First-principles data

gaseous Al(N(CH3)2)3, p = 10 Pa, p(N2) = 100 Pa / r2SCAN-D4//PBE0-D3(BJ) (remark: not checked against measurements) / log10 of the equilibrium fraction of formula units that are monomers (100 °C): -6.5 / log10 of the equilibrium fraction of formula units that are monomers (200 °C): -3.6 / log10 of the equilibrium fraction of formula units that are monomers (300 °C): -1.7 / log10 of the equilibrium fraction of formula units that are monomers (400 °C): -0.5
a-Si3N4 slab terminated by NH2 (4.3 nm⁻²) and NH (4.3 nm⁻²), reaction Mo(CO)6 → Mo(CO)5* + CO at a full inhibitor layer of butanoic acid (bound by nPrCOOH + NH2* → C4H7O2* + NH3; 4.3 per nm²), less one molecule per cell,, surface cell area 1.16 nm² / rev-vdW-DF2//r2SCAN+rVV10 (remark: not checked against measurements; its edge-sharing tetrahedra may be unusually reactive; one patch of a glass that a learned potential made; the separated products may be too high; the slab has a lower form) / reaction energy (from the separated reactants to the separated products): 1.11 eV
the reaction CH3C(CH3)N* → CH3C(CH2)N* + H* on N-terminated ε-TaN(10-11) / harmonic transition-state theory on r2SCAN+rVV10//rev-vdW-DF2 (remark: the same calculation in rev-vdW-DF2 missed its lab check on barriers) / log10 of the forward rate constant in s⁻¹ (200 °C): 7.0 / log10 of the forward rate constant in s⁻¹ (300 °C): 8.0 / log10 of the forward rate constant in s⁻¹ (400 °C): 8.7 / log10 of the backward rate constant in s⁻¹ (300 °C, per site at unit coverages): -3.8
bond-breaking step that turns adsorbed HCHO into adsorbed CH2 plus oxygen adatom on Al/Ir-terminated IrAl(110) / optB88-vdW//rev-vdW-DF2 (remark: the same calculation in rev-vdW-DF2 missed its lab check) / activation barrier from the adsorbed reactant: 0.40 eV / energy of the transition state relative to the gas-phase reactant: -0.94 eV
thermal ALD of Ru on Ru(0001) from Ru(acac)3, then O2, then NH3, doses: 10 Pa for 2 s then 100 Pa for 10 s then 100 Pa for 10 s, with 5 s purges, acac: acetylacetonate / a mean-field microkinetic model on RPBE//rev-vdW-DF2 (worse than guessing on published processes) (remark: this model missed its lab check; the model has no sink for the precursor's carbon, so any that stays limits growth; etching; that may be false, as this functional puts deposition too far uphill; etching may be this functional's error) / net Ru growth per cycle (400 °C): -1.2 atoms/nm²
gaseous Al(nPr)Cl, name: chloro(propyl)aluminium / PBE0-D3(BJ)//ωB97X-D3(BJ) (remark: not checked against measurements) / vertical ionization energy: 7.59 eV / vertical electron affinity: 0.97 eV / adiabatic electron affinity: 1.40 eV / anion vertical detachment energy: 1.73 eV
gas-phase reaction CH3CH(CH3)OH → CH3CHCH2 + H2O / r2SCAN-D4//PBE0-D3(BJ) (remark: the same calculation in ωB97M-V missed its lab check on main-group barriers) / activation enthalpy at 298 K (one step): 245.3 kJ/mol
polar orthorhombic (Pca21) HfO2 with Bi on 6.25% of the cation sites and compensating vacancies on 1.56% of the O sites, σ = 0, single SQS configuration, Hf30Bi2O63 / r2SCAN+rVV10 (remark: not checked against measurements) / mean optical permittivity: 4.84
Al3Ti [I4/mmm], Al-Ti divacancy, D022 structure / r2SCAN + transition-state theory with r2SCAN vibrations (remark: this method missed its lab check on diffusion in compounds; uses lower magnetic states in which it wasn't relaxed) / log10 of the defect's own diffusion coefficient in cm²/s at 300 °C (in the basal plane): -14.4
Ca/Nb co-substituted HfO2 (monoclinic, P21/c) with cation fractions of 3.12% and 6.25%, respectively, σ = 0, single SQS configuration, Hf29Nb2CaO64 / PBEsol (remark: not checked against measurements) / mean optical permittivity: 5.06
hydroxylated rutile SnO2(110), with 4.7 terminal OH and 4.7 bridging OH per nm², reaction OH* + CF3COOH → O2CCF3* + H2O (surface group's replacement), 1.29 nm² cell / rev-vdW-DF2//r2SCAN+rVV10 (remark: not checked against measurements; sensitive to the slab's thickness) / adsorption energy before reaction (negative if bound): -0.77 eV / reaction energy (from the separated reactants to the separated products): -0.05 eV / reaction energy (from the separated reactants to the separated products, at the best site found): -0.25 eV / reaction energy (from the separated reactants to the adsorbed products, before desorption): -0.60 eV / desorption energy of the gaseous product: 0.55 eV
gas-phase reaction Al(NEtMe)3 → Al(NEtMe)2 + NEtMe / PBE0-D3(BJ) (remark: not checked against measurements) / bond dissociation enthalpy at 298 K: 360.2 kJ/mol / reaction entropy at 298 K and 1 bar: 200 J/(mol K)